We ran r2SCAN meta-GGA on Fe7GaTe8 [C2] and found that its magnetic moment is 0.00 Bohr magnetons per atom.

When Ba2SrAu2Al2O5 [I4/mmm] is calculated with r2SCAN meta-GGA, the magnetic moment is 0.00 Bohr magnetons per atom.

When Cu2Ti2SnO8 [C2/m] is calculated with r²SCAN+U, the magnetic moment is 0.00 Bohr magnetons per atom.

When Lu10Bi2Pt2Sn7Ge3O42 [P-3m1] is calculated with r2SCAN meta-GGA, the magnetic moment is 0.00 Bohr magnetons per atom.

We ran r²SCAN+U on MnFe3(PO4)4 [Pc] and found that its magnetic moment is 0.00 Bohr magnetons per atom.

We ran r2SCAN meta-GGA on TeSe2 [C2] and found that its magnetic moment is 0.00 Bohr magnetons per atom.

When YIn5N6 [P31m] is calculated with r2SCAN meta-GGA, the magnetic moment is 0.00 Bohr magnetons per atom.

When W3IrC2 [P-6m2] is calculated with r2SCAN meta-GGA, the magnetic moment is 0.00 Bohr magnetons per atom.

We ran HSE06 hybrid DFT on Pb2SnO6 [P42/mnm] and found that its magnetic moment is 0.00 Bohr magnetons per atom.

We ran r2SCAN meta-GGA on LiAuGa2 [Fm-3m] and found that its magnetic moment is 0.00 Bohr magnetons per atom.

When KOH [Cmc21] is calculated with r²SCAN+rVV10, the magnetic moment is 0.00 Bohr magnetons per atom.

We ran r2SCAN meta-GGA on ScHf4Ir3Pt2Sn2Bi2Te [Cm] and found that its magnetic moment is 0.00 Bohr magnetons per atom.

When MgZnSn3O8 [P63mc] is calculated with HSE06 hybrid DFT, the magnetic moment is 0.00 Bohr magnetons per atom.

We ran r²SCANh on PrWN3 [Pna21] (remark: 4f moments left out) and found that its magnetic moment is 0.00 Bohr magnetons per atom.

We ran r²SCANh on YWN3 [Pna21] and found that its magnetic moment is 0.00 Bohr magnetons per atom.

When BaMg3GeN4 [Cm] is calculated with r2SCAN meta-GGA, the magnetic moment is 0.00 Bohr magnetons per atom.

When Sc9Re12Ru8N6 [P312] is calculated with r2SCAN meta-GGA, the magnetic moment is 0.00 Bohr magnetons per atom.

When SnTe [Pnma] is calculated with r²SCAN+rVV10, the magnetic moment is 0.00 Bohr magnetons per atom.

We ran r2SCAN meta-GGA on Gd2Y2O4TeF2 [I4/mmm] and found that its magnetic moment is 0.00 Bohr magnetons per atom.

When Li2Be2AsP [P4/nmm] is calculated with r2SCAN meta-GGA, the magnetic moment is 0.00 Bohr magnetons per atom.

We ran r2SCAN meta-GGA on LaAuSc2Te6 [Cmc21] and found that its magnetic moment is 0.00 Bohr magnetons per atom.

When LiBO2 [C2/m] is calculated with r2SCAN meta-GGA, the magnetic moment is 0.00 Bohr magnetons per atom.

When Ni2FeS3 [P-62m] is calculated with r2SCAN meta-GGA, the magnetic moment is 0.00 Bohr magnetons per atom.

We ran HSE06 hybrid DFT on KLiTe [P4/nmm] and found that its magnetic moment is 0.00 Bohr magnetons per atom.